DFT results

Ba4KSb3O12 (Im-3m) was studied in r²SCAN, where its quadrupole asymmetry parameter for antimony equals 0.00, its magnitude of the Sb quadrupole coupling constant equals 497 MHz and its highest zero-field quadrupole resonance frequency of the Sb nuclei equals 149 MHz.
Within r2SCAN+rVV10, Ta2CTe2 (R-3m) is found to have a quadrupole asymmetry parameter for tellurium of 0.00.
HgAl2S4 (Fd-3m) was studied in r²SCAN, where its quadrupole asymmetry parameter for sulfur equals 0.00, its magnitude of the S quadrupole coupling constant equals 5.83 MHz and its highest zero-field quadrupole resonance frequency of the S nuclei equals 2.91 MHz.
Lu2MnS4 (Fd-3m) was studied in r²SCAN, where its quadrupole asymmetry parameter for sulfur equals 0.00, its magnitude of the S quadrupole coupling constant equals 6.02 MHz and its highest zero-field quadrupole resonance frequency of the S nuclei equals 3.01 MHz.
Within r²SCAN, Sn12Pd4Ba (Im-3) is found to have a quadrupole asymmetry parameter for tin of 0.26.
Within r2SCAN+rVV10, AgPd2Te4 (Fd-3m) is found to have a quadrupole asymmetry parameter for tellurium of 0.00.
Within r²SCAN, spinel Sc2ZnS4 is found to have a quadrupole asymmetry parameter for sulfur of 0.00, a magnitude of the S quadrupole coupling constant of 9.22 MHz and a highest zero-field quadrupole resonance frequency of the S nuclei of 4.61 MHz.
Within r²SCAN, ThB3H12 (Fm-3c) is found to have a quadrupole asymmetry parameter for hydrogen of 0.23, a magnitude of the H quadrupole coupling constant of 0.115 MHz and a highest zero-field quadrupole resonance frequency of the H nuclei of 0.093 MHz.
NaLiHfBr6 (P-31c) was studied in r2SCAN+rVV10, where its quadrupole asymmetry parameter for hafnium equals 0.00, its magnitude of the Hf quadrupole coupling constant equals 34.0 MHz, its highest zero-field quadrupole resonance frequency of the Hf nuclei equals 7.28 MHz, its principal EFG component V_zz at the Br site equals 15.1 ×10²¹ V/m², its quadrupole asymmetry parameter for bromine equals 0.50 and its magnitude of the Br quadrupole coupling constant equals 113 MHz.
Within r²SCAN, K4SrC3N6 (Im-3m) is found to have a quadrupole asymmetry parameter for carbon of 0.00, a principal EFG component V_zz at the N site of 1.73 ×10²¹ V/m², a quadrupole asymmetry parameter for nitrogen of 0.00, a magnitude of the N quadrupole coupling constant of 0.853 MHz and a highest zero-field quadrupole resonance frequency of the N nuclei of 0.640 MHz.
Within r2SCAN+U, CaCu3MnRu3O12 (R-3) is found to have a quadrupole asymmetry parameter for manganese of 0.00, a magnitude of the Mn quadrupole coupling constant of 4.34 MHz, a highest zero-field quadrupole resonance frequency of the Mn nuclei of 1.30 MHz, a principal EFG component V_zz at the Ru site of 2.85 ×10²¹ V/m², a quadrupole asymmetry parameter for ruthenium of 0.66 and a magnitude of the Ru quadrupole coupling constant of 31.7 MHz.
Within r²SCAN, CsMnCrC6N6 (F-43m) is found to have a quadrupole asymmetry parameter for nitrogen of 0.10, a magnitude of the N quadrupole coupling constant of 3.52 MHz and a highest zero-field quadrupole resonance frequency of the N nuclei of 2.73 MHz.